Computed values

crystal; space group; system; method; remark; result
Be and Ti co-doped wurtzite AlN (4.17% and 4.17% of cation sites, respectively); -; fully relaxed Al44Be2Ti2N48 supercell, one special quasi-random structure; r²SCAN+rVV10; -; "ρ 3.301 g/cm3; effective frequency of polar phonons polarized perpendicular to c 663 cm^-1; effective polar phonon frequency parallel to c 603 cm^-1"
solid Ti2(C7H17N2O)2(OiPr)6 (C7H17N2O has SMILES CN(C)CC([O-])CN(C)C); -; hypothetical molecular crystal built by substitution in the Zr analogue's structure, C2/c, 4 f.u. in the primitive cell, crystallographic disorder replaced by an ordered arrangement; rev-vdW-DF2; -; "mass density 1.197 g/cm3; lattice parameter along the unique axis 11.832 Å"
NiSi2 (nickel disilicide); Fm-3m; randomly distributed substitutional F on Si sites, Si-site fraction 18%, overall site fraction 12.1/100; DFT (PBEsol); "the lattice partly rebuilt itself on relaxing; not fully relaxed"; "mass density 4.69 g/cm3; volume change relative to the perfect crystal with the same number of lattice sites (uncertainty at least 0.5 percentage points) 0.8 %"
ZrN; Fm-3m; randomly placed F atoms on N sites, 12.0 per 100 lattice sites, or 24% of the N sites; DFT (PBEsol); many defects may have changed form on relaxing; "mass density 7.07 g/cm3; volume change relative to the perfect crystal with the same number of lattice sites (uncertainty at least 0.5 percentage points) 5.8 %"
Rh (rhodium metal); Fm-3m; randomly distributed substitutional V on Rh sites, 12.0 for every 100 atomic sites of the perfect crystal; DFT (PBEsol); -; "mass density 12.0 g/cm3; volume change relative to the perfect crystal with the same number of lattice sites (uncertainty at least 0.5 percentage points) -0.6 %"
monoclinic (P21/c) HfO2 with S on 1.56% of the anion sites; -; stress-free, Hf32O63S cell; r²SCAN+rVV10; -; "ρ 10.204 g/cm3; effective frequency of the polar phonons 339 cm^-1"
Sn-substituted Pca2₁ Hf0.5Zr0.5O2, 6.25% of cation sites; -; (111)-oriented film at -2% biaxial strain, single Hf15Zr15Sn2O64 special quasirandom structure; r²SCAN+rVV10; -; "ρ 8.423 g/cm3; effective frequency of the polar phonons 324 cm^-1"
solid HgI2; -; layered structure, space group P42/nmc, 2 formula units per primitive cell; rev-vdW-DF2; the volume may be wrong, to judge by measurements; "mass density 6.180 g/cm3; lattice constant a 4.417 Å; lattice constant c 12.515 Å; lowest optical phonon frequency ω_opt(Γ) 14 cm^-1"